First-principles data

| Compound | Symmetry | System | Functional | Remark | Result |
|---|---|---|---|---|---|
| K2SnSe3 | P-1, No. 2 | neutral native Sn interstitial, pure-element reservoirs, 36-atom supercell | PET-OMat-S (machine-learned potential) | - | formation energy 0.60 eV |
| Ni3Sb | Pm-3n, No. 223 | Bi atom occupying a Sb lattice site, 1/8 substitution | HSE06 | - | substitution energy 1.10 eV |
| Ti4CoAg | P4/mmm, No. 123 | (110) facet, 8.3 Å thick layer | r²SCAN | - | surface energy 1.97 J/m² |
| TaRuRhGa | I-4m2, No. 119 | (100) facet, 8.2 Å thick layer | HISS | - | work function 4.66 eV |
| MnCoAlB2 | Amm2 | (010) surface, 8.7 Å film | HSE06 | - | work function 4.91 eV |
| Cd3ZnTe4 | Pmc21 | - | bond-order (force field) | - | volume 32.3 Å³ per atom |
| MoSn2O6 | P42/mnm, No. 136 | (001) facet, 19.4 Å thick layer | LDA | doubtful | work function 4.40 eV |
| CaAuAl4Ge2 | R-3m, No. 166 | In atom occupying an Al lattice site (next to 1 Au and 3 Ge), 1/16 substitution | MS0 | - | density of states within about 0.4 eV of the Fermi level 0.187 states/eV per atom |
| CaAg2In | P63/mmc | (10-10) surface, 4.1 Å film | r2SCAN+D4 | doubtful | work function 3.20 eV |
| SiCN2 | Pmn21, No. 31 | - | RPA@r2SCAN | - | energy of mixing from CN and SiN in the Pnnm structure 251.3 meV/atom |
| La2NiGa10 | I4/mmm | neutral Ga vacancy (site 1 of 4), 26-atom cell, from the pure elements | r²SCAN | - | formation energy 0.54 eV |
| ordered Hf0.25Ti0.75Si | Pmc21, No. 26 | neutral Si monovacancy (next to 2 Hf, 2 Si and 5 Ti), cell size N_atoms = 32 | HSE06 | - | density of states within about 0.4 eV of the Fermi level 0.395 states/eV per atom |
| orthorhombic LaYO3 | Pnma | - | DD-PBE0 | - | calculated widest gap near the Fermi level 6.913 eV; calculated gap between filled and empty levels 6.913 eV |
| Sr3Ag8Sn | Cm, No. 8 | neutral Ag monovacancy (site 1 of 4), cell size N_atoms = 36 | BEEF-vdW | - | density of states within about 0.4 eV of the Fermi level 0.423 states/eV per atom |
| RuTlF6 | R-3m, No. 166 | - | HSE06 | - | calculated band gap 2.45 eV |
| BaSrPt | F-43m | Pd substituting for Pt, 1 in 8 | r²SCAN | - | lattice constant a 7.543 Å; mean distance from the doped site to its 8 nearest neighbours 3.296 Å; change in volume per atom 0.470 % |
| AuCrTe2 | R-3m | (11-20) surface, 9.9 Å film | PBEsol | - | surface energy 0.44 J/m² |
| HfSn4SSe9 | Cm, No. 8 | - | HSE06+D3 | - | lattice constant a 14.38 Å; lattice constant b 3.779 Å; lattice constant c 14.52 Å; density 5.880 g/cm³; mean distance to the nearest neighbour 2.661 Å; β of the conventional cell 91.94 ° |
| ordered Mg0.8Cd0.2Te | R3m, No. 160 | - | PBEsol | - | volume 33.6 Å³ per atom |
| Al5Se8 | F-43m | (001) surface, 15.6 Å film | r²SCAN | - | density of states within about 0.2 eV of the Fermi level 0.327 states/eV per atom |
| Fe4CoPt3 | I4/mmm, No. 139 | (100) facet, 9.4 Å thick layer | PBEsol | - | work function 4.93 eV |
| Pd3NiZn2 | Cmmm, No. 65 | - | PBEsol+DMFT | - | calculated band gap 0.00 eV |
| Mo3ReS5Se3 | Cm, No. 8 | neutral S monovacancy (site 5 of 5), pure-element reservoirs, 24-atom supercell | MACE-MPA-0 (machine-learned potential) | doubtful: it includes the strain energy of another functional's geometry | formation energy 2.62 eV |
| AgTeI | C2/m, No. 12 | (010) facet, 10.5 Å thick layer | PBEsol | - | calculated band gap 0.00 eV |